First-principles data

When Cd₂Sn₅Se₃Te₄ (Imm2, #44) is calculated with r²SCAN (remark: doubtful: it includes the strain energy of another functional's geometry), the ΔEf is -0.34 eV/atom.
When HfZrSi2 (P4/mmm) is calculated with r²SCAN, the ΔEf is -0.68 eV/atom.
We ran r2SCAN+SOC on intermetallic RhInCu₂ (Pmm2, #25) and found that its ΔEf is -0.02 eV/atom.
We ran rev-vdW-DF2 on intermetallic Ti₅Ir (C2/m, #12) (remark: doubtful: it includes the strain energy of another functional's geometry) and found that its ΔEf is -0.35 eV/atom.
When Pb₂Si₅C (P3m1, #156) is calculated with HSE06 (remark: doubtful: it includes the strain energy of another functional's geometry), the ΔEf is 0.72 eV/atom.
We ran r²SCAN on Ga₃Ba₃Si₂SbO₁₄ (P321, #150) and found that its ΔEf is -2.73 eV/atom.
When intermetallic Co₂InAg₃Au₄ (Amm2, #38) is calculated with r²SCAN (remark: not the ground state), the ΔEf is 0.03 eV/atom.
When LuZn4 (I4/mmm) is calculated with PBEsol, the ΔEf is -0.21 eV/atom.
We ran mBEEF on Pt₂NbSSe₅ (P3m1, #156) (remark: doubtful: it includes the strain energy of another functional's geometry) and found that its ΔEf is -0.50 eV/atom.
When Sc₃InSTe₅ (Cm, #8) is calculated with BEEF-vdW, the ΔEf is -1.06 eV/atom.
We ran PET-MAD-S 1.6 (machine-learned potential) on sodium gallium arsenide (NaGaAs) (C2/m, #12) and found that its ΔEf is -0.49 eV/atom.
We ran OFR2 on thallium silver rhodium chloride (Tl₂AgRhCl₆) (Fm3̄m, #225) and found that its ΔEf is -0.88 eV/atom.
When ordered ScAs₀.₅Sb₀.₅ (R3̄m, #166) is calculated with r²SCAN, the ΔEf is -1.35 eV/atom.
We ran HSE06 on strontium aluminum tin oxide (SrAl₂SnO₆) (P4/mmm, #123) (remark: doubtful: it includes the strain energy of another functional's geometry) and found that its ΔEf is -2.32 eV/atom.
We ran PBEsol on intermetallic NbIr₃ (P6₃/mmc, #194) and found that its ΔEf is -0.63 eV/atom.
When Li2Ba2AsBi (Amm2) is calculated with PET-OMAD-S (machine-learned potential), the ΔEf is -0.91 eV/atom.